LiAlSi (F-43m)
functional: r2SCAN
net magnetization: 0.00 μB per atom

strontium gallium nitride (Sr3Ga3N5) (P-1)
functional: HSE06
net magnetization: 0.00 μB per atom

magnesium scandium nitride (MgSc3N4) (Pm-3m)
functional: PBEsol
net magnetization: 0.00 μB per atom

hafnium tantalum nitride (HfTaN3) (R-3)
functional: HSE06+D3
net magnetization: 0.00 μB per atom

chromium aluminum boride (Cr2AlB2) (Cmmm)
functional: PBEsol
net magnetization: 0.00 μB per atom

manganese titanium selenide (MnTiSe2) (P-6m2)
functional: r2SCAN
net magnetization: 0.00 μB per atom

rhodium zinc silicide (Rh8Zn3Si5) (Pm)
functional: r2SCAN
net magnetization: 0.00 μB per atom

RhAl3 intermetallic (P63/mmc)
functional: r2SCAN
net magnetization: 0.00 μB per atom

half-Heusler MnIrSb (F-43m)
functional: r2SCAN
remark: the magnetic order is undecided
net magnetization: 1.15 μB per atom
experiment: saturation moment per atom = 1.27 μB (C1_b half-Heusler)

silver copper tin telluride (AgCuSnTe3) (P21/m)
functional: r2SCAN+rVV10
net magnetization: 0.00 μB per atom

Sn3Sb2Te2 (R-3m)
functional: r2SCAN
net magnetization: 0.00 μB per atom

BaPr3Cu4 intermetallic (P-6m2)
functional: r2SCAN+rVV10
remark: 4f moments left out
net magnetization: 0.05 μB per atom

GdFeO3-type BiRhO3
functional: r2SCAN
net magnetization: 0.00 μB per atom

LiTa2N3 (P63/mcm)
functional: r2SCAN
net magnetization: 0.00 μB per atom

strontium gold silicide (Sr2AuSi3) (P6/mmm)
functional: r2SCAN
net magnetization: 0.00 μB per atom

potassium platinum phosphide (KPt3P) (P4mm)
functional: PBEsol
net magnetization: 0.00 μB per atom

copper hafnium telluride (Cu2HfTe3) (C2/m)
functional: r2SCAN+rVV10
net magnetization: 0.00 μB per atom

Cs3Al3Ti4SiO16 (P-42m)
functional: r2SCAN
net magnetization: 0.00 μB per atom

K2Sb4S7 (C2/c)
functional: r2SCAN+rVV10
net magnetization: 0.00 μB per atom

Tl2Sb3AsO12 (P312)
functional: r2SCAN+rVV10
net magnetization: 0.00 μB per atom

WBO3 (R-3c)
functional: r2SCAN+U
net magnetization: 0.00 μB per atom

NH4In4IBr4 (P21/m)
functional: r2SCAN+rVV10
net magnetization: 0.00 μB per atom

lanthanum aluminum iodide (La3Al2I4) (P3m1)
functional: r2SCAN
remark: the magnetic order is undecided
net magnetization: 0.16 μB per atom

BaCdZnSb2 (Pnma)
functional: HSE06+D3
net magnetization: 0.00 μB per atom

Sn2SbTe3 (P-3m1)
functional: r2SCAN
net magnetization: 0.00 μB per atom

Ga (Pnnm)
functional: r2SCAN
net magnetization: 0.00 μB per atom

MoB2S4 (P3)
functional: r2SCAN+rVV10
net magnetization: 0.00 μB per atom

MgMnNi4SnGe (F-43m)
functional: r2SCAN
net magnetization: 0.55 μB per atom

ordered Mg0.375Zn0.625O (P3m1)
functional: HSE06
net magnetization: 0.00 μB per atom

CuSbSe (Pnma)
functional: r2SCAN+rVV10
net magnetization: 0.00 μB per atom

LiAu4 intermetallic (I4/m)
functional: PBEsol
net magnetization: 0.00 μB per atom

KBiS2 (R-3m)
functional: r2SCAN+rVV10
net magnetization: 0.00 μB per atom